DFT results

r²SCAN gives La$_6$Au$_3$Cd$_2$Cu$_{10}$Sn$_9$ in C2 (small pair separation) a density of electronic states g(E) within roughly 0.4 eV on either side of the Fermi level of 0.411 states/eV per atom.
r2SCAN+rVV10 predicts that Cu3SbSe4 in I-42m has a density of electronic states g(E) within roughly 0.4 eV on either side of the Fermi level of 0.331 states/eV per atom.
HSEsol gives InSnSb in F-43m (remark: doubtful) a density of electronic states g(E) within roughly 0.4 eV on either side of the Fermi level of 0.250 states/eV per atom.
AM05 gives gold-site zinc (ZnAu) in LaAuCuGa$_2$ in Cmme (1 out of 6) a density of electronic states g(E) within roughly 0.4 eV on either side of the Fermi level of 0.533 states/eV per atom.